DFT results

Crystal, Symmetry, Case, Method, Remark, Result
SnAt2, P63mc, -, r²SCAN+rVV10, -, formation energy from the elements -0.63 eV/atom
Ti2BN (100), #63, film 4.7 angstroms in thickness, HSE12s, -, N(E) within ~0.2 eV of E_F 0.507 states/eV per atom
ordered MgS0.5Se0.5, #122, "I dopant on a S site, x_I = 6.25%", DFT-PBEsol, -, computed largest gap near E_F 2.758 eV; computed E_LUMO − E_HOMO 0.000 eV
Pt4Pd4Bi, #139, -, DFT-PBEsol, -, formation energy from the elements -0.11 eV/atom
ordered ZnSnP1.5Sb0.5, #5, "Bi dopant on a Sb site, substitution level 1/4", DFT (LDA), doubtful: it includes the strain energy of another functional's geometry, substitutional energy 0.37 eV
MnNi2Cu, I4/mmm, "(100) surface, 7.2 Å film", HSEsol, -, computed E_g 0.00 eV
CsK2CdF5, Immm, "neutral F vacancy (next to 2 Cd), 36-atom cell", r²SCAN+rVV10, -, total magnetization of the cell 1 μ_B; maximum local spin moment 0.063 μ_B
HgZn3SSe3, P1, "Cl substituting for Se (next to 4 Zn), 1 in 12", DFT-r2SCAN, -, computed largest gap near E_F 0.900 eV; computed E_LUMO − E_HOMO 0.000 eV
Ti2CAs (11-20), #166, film 9.5 angstroms in thickness, DFT (LDA), -, N(E) within ~0.2 eV of E_F 0.529 states/eV per atom
PtNiCu2, #139, "Fe dopant on a Ni site, substitution level 1/8", vdW-DF-C09, doubtful: it includes the strain energy of another functional's geometry, substitutional energy -0.12 eV
SrNiGeN (100), #129, film 7.5 angstroms in thickness, PBEsol+DMFT, -, max. long-lived d moment (PM state) 0.014 μ_B; max. instantaneous d moment 0.673 μ_B; m*/m_band 1.012
Zr2Ir6B (111), #225, film 18.6 angstroms in thickness, DFT-r2SCAN, -, WF 5.21 eV
TiTaAl, P63/mmc, "(10-10) surface, 7.9 Å film", DFT-r2SCAN, -, surface energy 2.54 J/m^2
Co3NiCu3, Imm2, -, DFT-r2SCAN, -, net magnetic moment μ 0.87 μB/atom
TaMnTe2, #14, -, PET-OMat-S (machine-learned potential), doubtful: it includes the strain energy of another functional's geometry, formation energy from the elements -0.27 eV/atom
Ga2AlP2Sb, #69, -, DFT-PBEsol, -, N(E) within ~0.4 eV of E_F 0.479 states/eV per atom
LaRh, #11, -, DFT (LDA), -, N(E) within ~0.4 eV of E_F 0.514 states/eV per atom
MoRuRhCo, Pm, "neutral Mo vacancy (site 2 of 2), 32-atom cell, from the pure elements", vdW-DF2, doubtful: it includes the strain energy of another functional's geometry, E_f 1.46 eV
TlCoF6, #148, "Zn dopant on a Co site, substitution level 1/4", DFT-r2SCAN, -, lattice parameter a 5.122 Å; lattice constant c 14.35 Å; average bond length at the dopant site (6 nearest neighbors) 2.010 Å; volume change per atom 1.196 %
Ag6InSn, #187, -, DFT-r2SCAN, -, N(E) within ~0.4 eV of E_F 0.277 states/eV per atom
ordered Pb2SnSe2.5Te0.5, #156, "In dopant on a Pb site (site 1 of 4), substitution level 1/12", DFT-PBEsol, -, substitutional energy 0.39 eV
Rb2ReI6, Fm-3m, -, DFT-HSE06, not the ground state, computed E_g 2.05 eV
HfTi2SiC4, P3m1, -, DFT-PBEsol, -, harmonic mean of the directional hole effective masses 1.045 mₑ; G_Hill 56.39 GPa; VRH Young's modulus 152.5 GPa; elastic constant C11 273.5 GPa; elastic constant C12 133.7 GPa
Nb2AgAuIn2, #38, -, PBEsol+DMFT, -, max. long-lived d moment (PM state) 0.423 μ_B; max. instantaneous d moment 1.855 μ_B; m*/m_band 1.279
Zr8GaCo3, P422, -, DFT-r2SCAN, -, N(E) within ~0.4 eV of E_F 1.201 states/eV per atom; G_Hill 19.78 GPa; VRH Young's modulus 56.20 GPa; enthalpy of mixing ΔH_mix from the I4/mcm end members Zr2Co and Zr2Ga 42.26 meV atom⁻¹; isotropic Poisson ratio (VRH) 0.421; polycrystalline P-wave velocity 4.488 km s⁻¹
ordered Li2TlAlSe0.5S3.5, #1, -, DFT-HSE06, -, computed E_g 2.95 eV
BaAg12, #12, "neutral Ag vacancy defect (site 1 of 3), 26-atom cell, Ba-rich growth conditions", DFT-PBEsol, -, E_f 0.92 eV
Cu2Al3, #12, -, DFT-PBEsol, -, V/N 13.8 Å3/atom
Zr5TaGe4, #83, -, SevenNet-l3i5 (machine-learned potential), -, formation energy from the elements -0.77 eV/atom
post-perovskite magnesium metagermanate, -, "Nb dopant on a Mg site, substitution level 1/6", WC, doubtful: it includes the strain energy of another functional's geometry, substitutional energy 3.99 eV
KBr3, R-3m, "Se substituting for Br (2-fold site), 1 in 24", DFT-PBEsol, -, total magnetization of the cell 1 μ_B; maximum local spin moment 0.539 μ_B
Au8Ag3Al2 (010), #65, film 22.4 angstroms in thickness, DFT-r2SCAN, -, WF 4.32 eV